First-principles data

crystal; symmetry; system; theory; result; measured
ErH2(BH4); P-1; -; r²SCAN+rVV10; "density ρ 4.70 g/cm^3; decomposition energy (negative if stable) 51 meV atom⁻¹"; -
CuIn2Si2N5; P2_1; -; DFT (r2SCAN); "density ρ 5.94 g/cm^3; decomposition energy (negative if stable) 82 meV atom⁻¹; atomization energy per atom 4.75 eV/atom"; -
Sb3Te7; R-3m; -; r²SCAN+rVV10; "density ρ 6.48 g/cm^3; decomposition energy (negative if stable) 48 meV atom⁻¹; atomization energy per atom 2.64 eV/atom; D(EF) 0.44 per eV per atom"; -
FeGa3O6; R3m; -; r²SCAN+rVV10; "density ρ 5.60 g/cm^3; decomposition energy (negative if stable) 149 meV atom⁻¹; atomization energy per atom 5.01 eV/atom"; -
Li2Pd5Te; I4/mmm; -; DFT (r2SCAN); "density ρ 9.28 g/cm^3; decomposition energy (negative if stable) 23 meV atom⁻¹; atomization energy per atom 3.69 eV/atom; D(EF) 0.28 per eV per atom"; -
GeSe3S; Pmmn; -; r²SCAN+rVV10; "density ρ 4.65 g/cm^3; decomposition energy (negative if stable) 135 meV atom⁻¹; atomization energy per atom 3.12 eV/atom; D(EF) 0.22 per eV per atom"; -
Au2AgPb; Fm-3m; -; r²SCAN+rVV10; "density ρ 14.74 g/cm^3; decomposition energy (negative if stable) 84 meV atom⁻¹; atomization energy per atom 3.47 eV/atom; D(EF) 0.16 per eV per atom"; -
NbFe2; P6_222; -; r²SCAN+rVV10; "density ρ 8.08 g/cm^3; decomposition energy (negative if stable) 232 meV atom⁻¹; atomization energy per atom 5.34 eV/atom; D(EF) 0.84 per eV per atom"; -
Cu2MnWTe5; P-421m; -; r²SCAN+rVV10; "density ρ 6.62 g/cm^3; decomposition energy (negative if stable) 45 meV atom⁻¹; atomization energy per atom 3.79 eV/atom"; -
AlSbO3S; C2; -; r²SCAN+rVV10; "density ρ 3.57 g/cm^3; decomposition energy (negative if stable) 52 meV atom⁻¹; atomization energy per atom 5.02 eV/atom"; -
Hf3Te5; C2/m; -; r²SCAN+rVV10; "density ρ 8.47 g/cm^3; decomposition energy (negative if stable) -2 meV atom⁻¹; atomization energy per atom 5.02 eV/atom; D(EF) 0.36 per eV per atom"; -
MoTe; P63/m; no spin; r²SCAN+rVV10; "density ρ 6.83 g/cm^3; atomization energy per atom 4.49 eV/atom; D(EF) 0.433 per eV per atom"; -
Ru2VO4F2; Pmn21; -; r²SCAN+U; "density ρ 5.99 g/cm^3; decomposition energy (negative if stable) 71 meV atom⁻¹; D(EF) 0.23 per eV per atom"; -
titanium(IV) carbide (TiC); P6_3/mmc; -; DFT (r2SCAN); "density ρ 4.76 g/cm^3; atomization energy per atom 6.90 eV/atom; D(EF) 0.187 per eV per atom"; "TiC (B1, Fm-3m): cohesive energy 1370 kJ/mol; TiC (Fm-3m): density 4.91 g/cm³ (293 K)"
Bi2O3; Pnma; -; DFT (r2SCAN); "density ρ 10.10 g/cm^3; decomposition energy (negative if stable) 110 meV atom⁻¹; atomization energy per atom 3.79 eV/atom"; "Bi2O3 (P21/c): cohesive energy 1735.6 kJ/mol (298 K, enthalpy of atomisation at 298.15 K); Bi2O3 (monoclinic, P21/c): density 9200 kg/m³"
Zr6MnRu3Al2O2; R-3m; -; DFT-PBEsol; "density ρ 7.78 g/cm^3; decomposition energy (negative if stable) 8 meV atom⁻¹; D(EF) 0.64 per eV per atom"; -